{"compound": "interstitial Cl in a stack of amorphous Al2O3 between Ru(0001) electrodes", "system": "2.0 Å from the electrode's outer plane at interface 1, 10.5×10¹³ per cm²", "method": "LAK", "remark": "one site in one model; not checked against measurements", "E_f(EF,electrode) relative to molecular Cl2 [eV]": -2.46}
{"compound": "orthorhombic zirconium disilicide", "space_group": "Cmcm", "system": "vanadium hopping between interstitial positions, axis convention c < a < b", "method": "PBEsol on r2SCAN geometries", "local magnetic moment on V in the transition state [μB]": 0}
{"compound": "amorphous In-Ga-Zn oxide (In:Ga:Zn = 5:1:6)", "system": "O atom (bonded to 2 In and 2 Zn; 3.83 Å from the defect) at interstitial H (charge +1; as a hydroxyl; nearest metals Ga at 2.4 Å, In at 2.6 Å, Zn at 2.9 Å, In at 3.1 Å and In at 3.2 Å)", "method": "LAK on r2SCAN geometries", "remark": "such values missed their lab check; a learned potential made the glass", "nuclear quadrupole coupling constant C_Q of ¹⁷O [MHz]": 2.58}
{"compound": "monoclinic zirconia", "system": "(N_O + Ti_Zr) complex, charge +2, at a 3-fold site of O, C1 symmetry, local vibrational mode: the only one, mainly a stretch of O-N", "method": "HSE06 at r2SCAN's lattice", "remark": "its lab check passed, but had no case like this", "harmonic frequency [1/cm]": 1077}
{"compound": "amorphous In-Zn oxide (In:Zn = 5:1)", "system": "O atom (bonded to 3 In and 1 Zn; 2.80 Å from the defect) at an O vacancy (charge 0; the missing O was bonded to 2 In and 1 Zn; nearest metals Zn at 1.7 Å, In at 2.1 Å, In at 2.5 Å, Zn at 2.7 Å and In at 3.0 Å)", "method": "r²SCAN", "remark": "such values missed their lab check; a learned potential made the glass; it may ionize in a larger cell; the sign means little, as η is near 1", "nuclear quadrupole coupling constant C_Q of ¹⁷O [MHz]": -1.66, "quadrupolar asymmetry parameter ηQ": 0.92}
{"compound": "solid Hf(C15H39N4Si3)(NHtBu) (C15H39N4Si3 has SMILES C[Si](C)(C)[N-]CCN(CC[N-][Si](C)(C)C)CC[N-][Si](C)(C)C)", "system": "molecular crystal, space group Cc, 2 formula units per primitive cell, hypothetical packing copied from the Zr analogue, an ordered model of a disordered crystal", "method": "r2SCAN-D4//rev-vdW-DF2", "remark": "the same calculation in rev-vdW-DF2 missed its lab check on differences between like compounds", "sublimation energy at 0 K without ZPE [kJ/mol]": 118.3, "enthalpy change on sublimation at 298 K [kJ/mol]": 115.7, "dispersion component (D4) of the static energy of sublimation [kJ/mol]": 92.3}
{"compound": "(0001) surface of β-Si3N4 bearing 6.0 F and 6.0 NH per nm²", "system": "one impact of a neutral 50 eV Ar atom, impinging normally, impact parameters 0.15 Å (H, 0.7 Å above the top) and 0.52 Å (N, 0.2 Å below the top), slab 0 K", "method": "r2SCAN+rVV10 on r2SCAN geometries", "remark": "not checked against measurements; one trajectory, not a mean", "permanent energy change of the relaxed substrate and any sputtered or scattered species at rest, referenced to the unbombarded substrate and free projectile [eV]": 4.98}
{"compound": "diamond cubic silicon", "system": "(Zn_Si + Co_i) complex, charge -1, spin 1, about C3v symmetry, nucleus: Si with 4 Si at 2.34 to 2.37 Å, 4.44 Å from the atom with the most spin, mean of 6 alike", "method": "r2SCAN on HSE06 geometries", "remark": "the isotropic part lacks core polarization", "isotropic hyperfine interaction with the ²⁹Si nucleus [MHz]": -6.34, "²⁹Si anisotropic HFCC A_aniso (A∥ = A_iso + 2A_aniso) [MHz]": -0.65}
{"compound": "an extra Ir atom in amorphous MgSiO3", "system": "charge 0, mean over cells' lowest sites", "method": "DD-PBE0 on r2SCAN geometries", "remark": "not checked against measurements; a learned potential made the glass; the glass settled further in some cells", "E_sol (ref. free Ir atom) [eV]": -2.33}
{"compound": "Pca2_1 HfO2 (010) slab in vacuum (6 cation layers)", "system": "polar axis c, 2×1 cell, bare, doped with 1 La for Hf and 1 interstitial H per 53 Å² cell, dopants in the outermost cation layer at the face with the higher vacuum level before doping", "method": "r2SCAN+rVV10", "remark": "not checked against measurements; the k-mesh can miss a band edge", "IE at the face with the higher vacuum level in the undoped film [eV]": 6.19, "IE at the face with the lower vacuum level in the undoped film [eV]": 8.11, "EA at the face with the higher vacuum level prior to doping [eV]": 1.92, "EA at the face with the lower vacuum level prior to doping [eV]": 3.84, "computed E_gap (counting any surface states) [eV]": 4.28}
{"compound": "Si dangling bond with two Si and one O back bonds near the Si(001)/HfSiO4 interface", "system": "0.6 Å into the Si from interface 2, the lower (001) face of Si against HfSiO4, total charge 0, reaction: Si• + HF → Si-F + H", "method": "r2SCAN+rVV10", "remark": "one path at one site in one model; not checked against measurements", "ΔE(∞), reactants and products each at infinite separation [eV]": -0.17}
{"compound": "rhombohedral indium gallium zinc oxide", "space_group": "R3m", "system": "In-site vanadium, modeled as ordered, q = +2 defects at 1E20/cm³, no phonon scattering by electrons or holes", "method": "HSE06 (partly with r2SCAN force constants) + T-matrix and Boltzmann transport", "remark": "the same calculation in r2SCAN missed its lab check on dopants that give free carriers; the defect's scattering is probably a little low; the change in the bonds probably reaches beyond the atoms calculated; the real, disordered material conducts heat much less well", "κph(300 K) along c [W/m·K]": 13.8}
{"compound": "near-surface O diffusion into the Si-terminated (112) slab of tetragonal WSi2", "system": "O coverage 4.8 nm⁻² (4 per cell), least strongly bound atom, lowest-energy adsorption site → lowest-energy subsurface site (depth ≤ 2.15 Å), others stay on the surface", "method": "RPBE on rescaled rev-vdW-DF2 geometries", "remark": "not checked against measurements; a lower route may have been missed; the saddle leads to a state with another adatom moved; not the effective barrier, as the route passes a lower minimum that would trap the atom", "energy of the saddle point relative to the starting site, without zero-point energy [eV]": 2.81}
{"compound": "reaction ZrHCpCl2* + H* → ZrCpCl2* + H2* on Al-terminated D023-ZrAl3(110)", "method": "optB88-vdW//rev-vdW-DF2", "remark": "the same calculation in rev-vdW-DF2 missed its lab check; a lower minimum lies just before the saddle", "reaction barrier referenced to the separately adsorbed reactants [eV]": 1.53}
{"compound": "GaF3(01-12) at its fivefold site", "system": "ligand transfer F* + SiCl3(CH3) → Cl* + SiFCl2(CH3), which hands Cl to a top Ga atom (originally bonded to 5 F), 2.01 nm² cell", "method": "HSE06-D3(BJ)//r2SCAN+rVV10", "remark": "r2SCAN+rVV10 missed its lab check on barriers; a more strongly bound state lies off this path; the ligand ends on another atom", "largest cumulative energy rise from any state to a later one on the reaction and desorption pathway [eV]": 0.52}
{"compound": "the second intermediate in the aqueous cleavage of the Si-N bond of Si(OSiH3)2(NH2)-NHSiH3 (a cluster model of silicon oxynitride) by H2F3⁻", "system": "3 further explicit waters, etchant at 1 mol/L, associative path; at this point: adduct", "method": "B3LYP-D4/C-PCM", "silicon–nitrogen separation along the bond to the leaving group [Å]": 1.827, "new-bond length d(Si–F) [Å]": 1.723, "angle subtended at the central atom by the added group and the leaving group [deg]": 89}